Calculations on an O atom (bonded to 4 Ga; 3.89 Å from the defect) at an O vacancy (charge +2; the missing O was bonded to 2 In and 2 Ga; nearest metals Ga at 2.0 Å, In at 2.4 Å, In at 3.0 Å, Ga at 3.1 Å and In at 3.3 Å) in amorphous indium-gallium oxide (1:5 In:Ga) with LAK on r2SCAN geometries (remark: such values missed their lab check; a learned potential made the glass; includes a lasting rearrangement of the glass; the sign means little, as η is near 1) yield a C_Q(¹⁷O) of -1.94 MHz. Calculations on the aqueous conversion of [CeF2(OH)(H2O)2] (distorted trigonal bipyramidal, doublet) to [CeF2(OH)(H2O)] (tetrahedral, doublet) (water in the balanced reaction taken as liquid) with r2SCAN-D4/SMD//B3LYP-D4 with no outer waters (remark: not checked against measurements; Ce's f orbital was held fixed, which can move it by several kJ/mol) yield a ΔG°(25 °C) of 2.9 kJ/mol. With DFT-HSE06, we obtain for the As–F complex (As_Si–F_O) in quartz (SiO₂) (No. 154) (charge -1, spin 1/2, about C1 symmetry, nucleus: O with 2 Si at 1.61 Å, 3.53 Å from the atom with the most spin) (remark: this charge is never the stable one) a p-orbital spin population in the atom's PAW sphere of 0.004 electrons. Calculations on the unimolecular decomposition of AlH₃(CO)(g) to AlH₂(CO)(g) and H(g) with ωB97M-V//ωB97X-D3(BJ) (remark: not checked against measurements) yield a D_0 of 3.24 eV. With DFT-PBEsol, we obtain for Sr-doped, O-deficient tetragonal Hf₀.₅Zr₀.₅O₂ (P42/nmc) with Sr on 6.25% of cation sites and compensating vacancies on 3.12% of O sites (-2% biaxial strain relative to the polar phase's (001) plane, lowest-energy orientation for this phase, one Hf₁₅Zr₁₅Sr₂O₆₂ SQS cell) (remark: not checked against measurements; the tetragonal cell is distorted, and is tetragonal only on average) a min(a_pc, b_pc, c_pc) of 4.939 Å, an intermediate-length cell edge in the pseudocubic setting of 5.160 Å and a largest pseudocubic lattice parameter of 5.207 Å. With RPBE ΔSCF on r2SCAN+rVV10 geometries, we obtain for a C atom (in CH3Ga; bonded to 3 H and Ga) of reacted GaMe3 (split into CH3Ga (on Rh) and 2 × CH3 (on Rh)) on clean Rh(111) (adsorption density 1.01 nm⁻²) (remark: not checked against measurements; other products may be lower) a ΔE_B(C 1s) relative to gas-phase TMGa (C bound to 3 H and Ga), with Φ of the adsorbate-free surface added to the adsorbate's E_B of -0.74 eV. With r2SCAN ΔSCF on r2SCAN+rVV10 geometries, we obtain for a Mg atom (bonded to 2 C, and to 4 Ru of the surface) of intact adsorbed MgCp2 on bare Ru(0001) (coverage 0.99 per nm²) (remark: its lab check passed, but had no case like this; partly dissociated, with a bond stretched by over 18%; its calibration, in a metal, may not carry over) a BE(Mg 2p3/2) relative to the Fermi edge with single-line experimental calibration of 49.74 eV. With rev-vdW-DF2, we obtain for the reaction W(CH3C(CH2)(CH3)N)((CH3)3CN)* → W((CH3)3CN)* + CH3C(CH2)(CH3)N* on W(110) a TS W···C distance (bond cleavage) of 3.19 Å, a ν_imag of the transition state (magnitude, slab frozen) of 248 cm⁻¹, a net charge on the adsorbate at the saddle point (Bader partitioning) of -1.80 e and a zero-point energy contribution to the forward activation barrier of -0.04 eV. Calculations on diffusion of the Al self-interstitial along the Σ3 (111)[1-10] symmetric tilt grain boundary in CsCl-type RuAl with DFT-PBEsol (remark: not checked against measurements; the defect's lowest form includes an antisite, and might come apart) yield a migration barrier along [1-10] of 1.74 eV and a migration barrier along [11-2] of 1.74 eV. With RPBE//rev-vdW-DF2, we obtain for an adlayer of atomic C on Si-terminated TiSi(210) (axes b < c < a) (0.97 nm² cell) (remark: not checked against measurements; the surface itself rearranges) an adlayer formation energy per adsorbate at 4.1/nm², with gaseous CH₄ and H₂ as reference states of 2.42 eV, an adlayer formation energy per adsorbate at 6.2/nm², with gaseous CH₄ and H₂ as reference states of 2.39 eV and an adlayer formation energy per adsorbate at 8.2/nm², with gaseous CH₄ and H₂ as reference states of 2.41 eV. Calculations on gaseous iPrCp (name: isopropylcyclopentadienyl radical) with binary-encounter-Bethe (BEB) theory on Hartree-Fock orbitals with an ωB97M-V threshold (remark: not checked against measurements; its ionization threshold is unsure) yield an electron-impact TICS at 50 eV of 17.3 Å², an electron-impact TICS at 70 eV of 18.4 Å², an electron-impact TICS at 100 eV of 17.9 Å², an electron-impact TICS at 200 eV of 14.2 Å², an electron-impact TICS at 500 eV of 8.30 Å² and an electron-impact TICS at 1000 eV of 5.03 Å². Calculations on the gas-phase dissociative ionization e⁻ + MeCHO → HCO⁺ + CH3 + 2 e⁻ (parent molecule: acetaldehyde) with CCSD(T)//ωB97X-D3(BJ) yield a 0 K thermochemical limit for the reaction of 11.67 eV. Calculations on interstitial Re in diamond cubic Si (No. 227) (charge 0, spin 1/2, about D2 symmetry, nucleus: Si with 4 Si at 2.35 to 2.36 Å, 5.95 Å from the atom with the most spin, mean of 4 alike) with PBEsol on HSE06 geometries (remark: not a gapped ground state in this method; sensitive to the k-mesh; the isotropic part lacks core polarization) yield an isotropic ²⁹Si hyperfine parameter A_iso of -12.0 MHz and a ²⁹Si dipolar hyperfine coupling T (A∥ = a_iso + 2T) of -0.61 MHz. Calculations on the formation of NH₂* and adsorbed atomic carbon from CNH₂* on Ru/Si-terminated RuSi(110) (structure type CsCl) with optB88-vdW//rev-vdW-DF2 (remark: not checked against measurements) yield a reaction energy with each species adsorbed separately of 0.30 eV. With HSE06-D3//r2SCAN+rVV10, we obtain for F adsorbed on the clean m-WO₃(001) surface (0.92/nm² coverage) (remark: not checked against measurements; the program warned about an electronic state; a self-trapped state could be lower; the gap nearly closes, so it's sensitive to the cell and method) an adsorption energy E_ads (negative = exothermic) of -0.79 eV and an E(adsorbate/surface) − E(surface) − ½E(F₂) of -0.02 eV. Calculations on the gas-phase electron-impact dissociative ionization e + SiCl₃(OH) → SiCl₃⁺ + OH + 2e with r2SCAN-D4//ωB97X-D3(BJ) (remark: not checked against measurements) yield a 0 K thermochemical limit for the reaction of 13.25 eV. With r2SCAN+rVV10//rev-vdW-DF2, we obtain for the reaction SiH3I* → SiH2I* + H* on Si-terminated TaSi2(10-12) (remark: not checked against measurements) a reaction energy with each species adsorbed separately of -1.21 eV. With HSE06 ΔSCF on r2SCAN geometries, we obtain for Se on the S site in 2H-WS₂ (2H polytype, at the measured lattice, charge 0, atom: W with 5 S at 2.40 Å and 1 Se at 2.52 Å, 2.5 Å from the defect) (remark: such values missed their lab check, which had only other elements) a binding-energy shift of the W 4f photoemission peak from its position in the defect-free material of -0.07 eV. Calculations on wurtzite Al₀.₇₅Sc₀.₂₅N with Ca on 6.25% of the cation sites and compensating vacancies on 2.08% of the N sites (zero external stress, random alloy modelled by one Al₃₃Sc₁₂Ca₃N₄₇ SQS) with HSE06 on r2SCAN+rVV10 geometries (remark: this method missed its lab check) yield a calculated bandgap energy (counting any defect levels) of 3.23 eV. Calculations on substitutional O at the N site in an amorphous ZrO₂ stack between TiN(001) electrodes with 5.2 extra O/nm² (electrode side of interface 1, 4.3 Å from the interface, 6 Ti neighbours, 8.6×10¹³ /cm²) with LAK (remark: one site in one model) yield a Q_Bader(O) of -1.48 e. Calculations on the gas-phase dissociative electron attachment e⁻ + Ti(OEt)3 → Ti(OEt)2 + OEt⁻ with r2SCAN-D4//ωB97X-D3(BJ) (remark: not checked against measurements) yield a 0 K thermochemical limit for the reaction of 3.05 eV. Calculations on iridium (111) substrate carrying an adsorbed layer of atomic zinc (surface cell area 1.03 nm²) with r2SCAN+rVV10//rev-vdW-DF2 (remark: not checked against measurements) yield an average adsorption energy per adsorbate at a coverage of 1.0 nm⁻² (negative if bound) of -2.25 eV, an average adsorption energy per adsorbate at a coverage of 15.5 nm⁻² (negative if bound) of -2.58 eV and an average adsorption energy per adsorbate at a coverage of 18.4 nm⁻² (negative if bound) of -2.27 eV. With optB86b-vdW on r2SCAN geometries, we obtain for Hf diffusion by exchange with a vacancy in TiAl₃ (No. 139) (substitutional on the Al site, paired with V_Al) (remark: not checked against measurements; the host rearranges differently round the pair and the lone vacancy) a solute–vacancy binding energy (positive = attractive) of 0.66 eV. With rev-vdW-DF2, we obtain for substitutional defect Si_Ga in an unsupported GaSe sheet one monolayer thick (remark: a carrier spreads over the cell; its spin or shape changed in this method; not checked against measurements) a formation energy when neutral (from diamond-structure Si and solid Ga) of 1.73 eV. With HSE06 ΔSCF on r2SCAN geometries, we obtain for a Zn atom (neighbours O at 1.86, 1.93 and 1.95 Å; nearest metal Ga at 2.91 Å; 2.83 Å from the defect) at an O vacancy (charge +2; the missing O was bonded to 2 In and 1 Zn; nearest metals In at 2.3 Å, In at 2.6 Å, Zn at 2.8 Å, Ga at 2.9 Å and Ga at 3.4 Å) in amorphous In-Ga-Zn oxide (In:Ga:Zn = 3:2:1) (remark: not checked against measurements; a learned potential made the glass; without the cell's charged background, about 0.2 eV higher per unit of positive charge) a Zn 2p core-level binding energy shift relative to the Zn average in the defect-free film of 0.24 eV. Calculations on the gas-phase dissociation CuCp(CNMe)⁻ → CuCp + CNMe⁻ (as loosely held pieces) (CNMe: methyl isocyanide) with ωB97M-V//ωB97X-D3(BJ) (remark: not checked against measurements; far from the other functionals; the ion is at best metastable; a dipole-bound anion wouldn't show in this basis) yield a dissociation energy D_0 of 2.18 eV. Calculations on AlB2-type HfB₂ (No. 191) with optB88-vdW//rev-vdW-DF2 (remark: not checked against measurements) yield a heat of formation of -0.99 eV/atom. In the lab, HfB2 (P6/mmm) shows a formation enthalpy of -80 kcal/mol (298 K). Calculations on an O atom (neighbours Ga at 1.88 Å (which has 4 O), In at 2.12 Å (5 O), In at 2.27 Å (6 O), In at 2.51 Å (5 O); 2.84 Å from the defect) at an O vacancy holding one H (charge +1; as H on metal; the missing O was bonded to 3 In and 1 Ga; nearest metals In at 2.0 Å, Ga at 2.0 Å, In at 2.7 Å, In at 3.3 Å and Ga at 3.6 Å) in amorphous In-Ga-Zn oxide (In:Ga:Zn = 2:1:1) with DFT-r2SCAN (remark: such values missed their lab check; a learned potential made the glass) yield a C_Q(¹⁷O) of -1.61 MHz and an EFG tensor asymmetry of 0.77. Calculations on a Ga atom (bonded to 4 O at 1.84 to 1.87 Å) (the higher in coupling of 2 such) in melt-quenched amorphous InGaZnO₄ (quench rate 270 K/ps) (undefected host, quenched structure no. 2) with DFT-r2SCAN (remark: such values missed their lab check; a learned potential made the glass) yield a ⁷¹Ga NMR quadrupolar coupling parameter C_Q of 8.3 MHz and an EFG tensor asymmetry of 0.43. With DFT-HSE06, we obtain for MgCo₆Ge₆ (No. 191) (structure optimized with r2SCAN) a Fermi velocity averaged over the Fermi surface of 7.19 ×10⁵ m/s. Calculations on the beryllium–chromium neutral-atom pair in isolation (spin treatment: unrestricted, state: lowest found) with scalar-relativistic Hartree-Fock (remark: unlike r2SCAN's) yield a net number of unpaired electrons at 1.2 Å of 4 and a net number of unpaired electrons at 1.6 Å of 6. With scalar-relativistic r2SCAN, we obtain for the aluminum–yttrium neutral-atom pair in isolation (spin treatment: unrestricted, state: lowest found) a net number of unpaired electrons at 1.1 Å of 4, a net number of unpaired electrons at 1.2 Å of 0.00, a net number of unpaired electrons at 1.3 Å of 0.00, a net number of unpaired electrons at 1.4 Å of 0.00, a net number of unpaired electrons at 1.5 Å of 0.00 and a net number of unpaired electrons at 1.6 Å of 0.00.